First-principles data

1. Ga$_3$Mg$_2$SiY$_6$ [I4mm], -0.8% biaxial strain in the (001) plane: rev-vdW-DF2 near-Fermi-level density of states (DOS, window half-width ≈ 0.4 eV) 0.689 states/eV per atom